DFT results

When orthorhombic Ni6CuIn2Au3 (Pmm2) is calculated with DFT (PBEsol), the average distance from Au to its 6 nearest neighbors is 2.552 Å.